Computed values

When the elementary step CCHCHCHC* + O* → CCHCHCC* + OH* on Ru(10-15) is calculated with harmonic transition-state theory on r2SCAN+rVV10//rev-vdW-DF2 (remark: the same calculation in rev-vdW-DF2 missed its lab check on barriers), the log10 of the forward rate coefficient in s⁻¹ per surface site at 200 °C, for unit coverages of the reactants is -5.9, the log10 of the forward rate coefficient in s⁻¹ per surface site at 300 °C, for unit coverages of the reactants is -2.5, the log10 of the forward rate coefficient in s⁻¹ per surface site at 400 °C, for unit coverages of the reactants is -0.2 and the common logarithm of the rate constant of the back reaction in s⁻¹ per site, at 300 °C and unit coverages is 1.7.
We ran harmonic transition-state theory on r2SCAN+rVV10//rev-vdW-DF2 on the reaction IrO(hfac)* → IrO* + hfac* on Ir(211) (hfac: hexafluoroacetylacetonate) (remark: the same calculation in rev-vdW-DF2 missed its lab check on barriers; the saddle is mainly another motion than the bond's breaking) and found that its log₁₀ of the forward rate constant k_f (s⁻¹) at 200 °C is 6.6, its log₁₀ of the forward rate constant k_f (s⁻¹) at 300 °C is 7.7, its log₁₀ of the forward rate constant k_f (s⁻¹) at 400 °C is 8.5 and its common logarithm of the rate constant of the back reaction in s⁻¹ per site, at 300 °C and unit coverages is 1.6.
When the reaction MoCl5* → MoCl4* + Cl* on Mo(110) precovered with 5.3 NH per nm² (1.12 nm² cell) is calculated with harmonic transition-state theory on r2SCAN+rVV10//rev-vdW-DF2 (remark: the same calculation in rev-vdW-DF2 missed its lab check on clean surfaces' barriers; the layer rearranges into a higher form than its reference, and a lower one may exist; an adsorbed state may be short-lived; it may split as it lands; may be too fast, as any rise to the separated fragments isn't counted; further bonds break past the saddle), the log₁₀ of the forward rate constant k_f (s⁻¹) at 200 °C is 11.8, the log₁₀ of the forward rate constant k_f (s⁻¹) at 300 °C is 11.9 and the log₁₀ of the forward rate constant k_f (s⁻¹) at 400 °C is 12.0.
We ran harmonic transition-state theory on RPBE//rev-vdW-DF2 on the elementary step SiFN(CH3)2* + * → SiN(CH3)2* + F* on tetragonal MoSi2(112) with Si termination (remark: the surface itself rearranges) and found that its log₁₀ of the forward rate constant k_f (s⁻¹) at 200 °C is 5.9, its log₁₀ of the forward rate constant k_f (s⁻¹) at 300 °C is 7.3 and its log₁₀ of the forward rate constant k_f (s⁻¹) at 400 °C is 8.3.
When SiHCl(ads) → SiCl(ads) + H(ads) on the Rh(211) surface is calculated with harmonic transition-state theory on r2SCAN+rVV10//rev-vdW-DF2 (remark: the same calculation in rev-vdW-DF2 missed its lab check on barriers; the slab's lower magnetic state isn't used), the log₁₀ of the forward rate constant k_f (s⁻¹) at 200 °C is 12.0, the log₁₀ of the forward rate constant k_f (s⁻¹) at 300 °C is 12.1, the log₁₀ of the forward rate constant k_f (s⁻¹) at 400 °C is 12.3 and the common logarithm of the rate constant of the back reaction in s⁻¹ per site, at 300 °C and unit coverages is 0.9.
We ran harmonic transition-state theory on rev-vdW-DF2 on the formation of Ta(HI)N* from Ta(NH)I* on the N-terminated (10-11) facet of ε-phase TaN (remark: this method missed its lab check on barriers; only an estimate, as no saddle converged) and found that its log₁₀ of the forward rate constant k_f (s⁻¹) at 200 °C is -12.5, its log₁₀ of the forward rate constant k_f (s⁻¹) at 300 °C is -7.9, its log₁₀ of the forward rate constant k_f (s⁻¹) at 400 °C is -4.7 and its 300 °C reverse rate constant, log10(k/s⁻¹) is 8.7.
We ran harmonic transition-state theory on r2SCAN+rVV10//rev-vdW-DF2 on the reaction AlH2(N(CH3)2)* → AlH2* + N(CH3)2* on Al/Sc-terminated Al3Sc(111) (remark: the same calculation in rev-vdW-DF2 missed its lab check on barriers) and found that its log₁₀ of the forward rate constant k_f (s⁻¹) at 200 °C is 5.9, its log₁₀ of the forward rate constant k_f (s⁻¹) at 300 °C is 7.2, its log₁₀ of the forward rate constant k_f (s⁻¹) at 400 °C is 8.1, its common logarithm of the rate constant of the back reaction in s⁻¹ per site, at 300 °C and unit coverages is 8.8 and its log10 of the reaction probability per gas-surface collision at 300 °C is 0.0.
We ran harmonic transition-state theory on RPBE//rev-vdW-DF2 on dissociation of adsorbed SiH3Cl into adsorbed SiH2Cl and an adsorbed H atom on Si-terminated IrSi(011) (axes b < a < c) (remark: the reactant is unbound in this method, so this means little) and found that its log₁₀ of the forward rate constant k_f (s⁻¹) at 200 °C is 10.9, its log₁₀ of the forward rate constant k_f (s⁻¹) at 300 °C is 11.0 and its log₁₀ of the forward rate constant k_f (s⁻¹) at 400 °C is 11.1.
We ran harmonic transition-state theory on r2SCAN+rVV10//rev-vdW-DF2 on the reaction Mo(C6H6)* → Mo(cyclo[CCHCHCHCHCH])* + H* on Mo/N-terminated β-Mo2N(001) (remark: the same calculation in rev-vdW-DF2 missed its lab check on barriers) and found that its log₁₀ of the forward rate constant k_f (s⁻¹) at 200 °C is 5.1, its log₁₀ of the forward rate constant k_f (s⁻¹) at 300 °C is 6.3, its log₁₀ of the forward rate constant k_f (s⁻¹) at 400 °C is 7.2 and its common logarithm of the rate constant of the back reaction in s⁻¹ per site, at 300 °C and unit coverages is 6.6.
We ran harmonic transition-state theory on r2SCAN+rVV10//rev-vdW-DF2 on the reaction HCl* → Cl* + H* on Si-terminated C54-TiSi2(111) precovered with 8.8 Si per nm² (surface cell area 1.36 nm²) (remark: the same calculation in rev-vdW-DF2 missed its lab check on clean surfaces' barriers) and found that its log₁₀ of the forward rate constant k_f (s⁻¹) at 200 °C is 8.6, its log₁₀ of the forward rate constant k_f (s⁻¹) at 300 °C is 9.2, its log₁₀ of the forward rate constant k_f (s⁻¹) at 400 °C is 9.6, its common logarithm of the rate constant of the back reaction in s⁻¹ per site, at 300 °C and unit coverages is 0.3 and its log10 of the reaction probability per gas-surface collision at 300 °C is -3.0.
We ran harmonic transition-state theory on optB88-vdW//rev-vdW-DF2 on the reaction (Cp)* → cyclo[CCHCHCHCH]* + H* on Ni/Si-terminated NiSi(010) (axes b < a < c) (remark: the same calculation in rev-vdW-DF2 missed its lab check on barriers; a much lower path may exist) and found that its log₁₀ of the forward rate constant k_f (s⁻¹) at 200 °C is 0.0, its log₁₀ of the forward rate constant k_f (s⁻¹) at 300 °C is 2.5, its log₁₀ of the forward rate constant k_f (s⁻¹) at 400 °C is 4.3 and its common logarithm of the rate constant of the back reaction in s⁻¹ per site, at 300 °C and unit coverages is 2.8.